Simulation summary

Calculations on LaZrAgN (space group Cmcm) (+1% biaxial strain in the (100) plane) with r2SCAN meta-GGA yield a lattice constant a of 3.487 Å, a lattice constant b of 19.85 Å, a lattice constant c of 4.597 Å, a density of 7.348 g/cm³, a mean distance to the nearest neighbour of 2.509 Å and a shortest distance from Zr to its first shell of neighbours of 2.261 Å. With mBEEF, we obtain for C8H4N2Se2 (space group P21/c) (at 1.5 GPa) a calculated smallest direct gap of 3.037 eV. Calculations on C-type Lu2Si2O7 (under 1.5 GPa pressure) with WC yield a hole mass (harmonic mean over directions) of 2.683 m_e. Calculations on Fr3RbCu4 (space group Pmmm) (+0.5% biaxial strain in the (001) plane) with HSE06 hybrid DFT yield a volume of 43.9 Å³/atom. Calculations on Rb3RuH6 (space group Fm-3m) (under 3 GPa pressure) with DFT-LDA yield a largest spin moment on one atom of 0.774 μB. Calculations on Ti4AlC2O (space group P-6m2) with OFR2 yield a density of states within about 0.2 eV of the Fermi level of 0.374 states/eV per atom. Calculations on BaSiO3 (space group P2_12_12_1) ((100) in-plane biaxial strain of -3.6%) with rigid-ion Morse (force field) yield a volume of 15.6 Å³/atom. With MACE-MPA-0 (machine-learned potential), we obtain for In5GaAl2N2P6 (space group Cm) ([001] axis strained uniaxially by -2%) a volume of 21.3 Å³/atom. Calculations on Zn2Sn2SiO8 (space group C2/m) with HSE06 hybrid DFT yield a calculated band gap of 3.33 eV. With DFT (PBEsol), we obtain for SrCu2O2 (space group I4_1/amd) (+2% (001) biaxial strain, out-of-plane dimension fixed) a calculated band gap of 1.81 eV. When unstrained SrCu2O2 (tetragonal, I41/amd) is measured, the band gap is 3.3 eV (direct). Calculations on B2 PdIn with GW (G0W0@PBE) yield a calculated band gap of 0.00 eV. As measured, it has a band gap of 0 eV (B2, a metal, no gap). With r2SCAN meta-GGA, we obtain for RbVN2 (space group Fd-3m) a bulk modulus of 114 GPa.